Calculated properties

formula, symmetry, system, functional, remark, result
monoclinic hafnium cobalt platinum silicide Hf2CoPtSi4, "Pm, No. 6", (001) in-plane biaxial strain of +4.5%, GGA-PBE, -, density of states within about 0.2 eV of the Fermi level 0.448 states/eV per atom
monoclinic aluminum scandium indium nitride Al2ScInN4, "P2/m, No. 10", -, SCAN, doubtful, hole mass (harmonic mean over directions) 0.570 m_e
monoclinic cadmium metavanadate, "C2/m, No. 12", -, PBE0, -, calculated smallest direct gap 4.804 eV
monoclinic niobium tungsten silicide NbWSi4, "C2/m, No. 12", -, GGA-PBE, -, lattice constant a 8.670 Å; lattice constant b 3.255 Å; lattice constant c 6.517 Å; density 7.577 g/cm³; mean distance to the nearest neighbour 2.651 Å; β of the conventional cell 112.0 °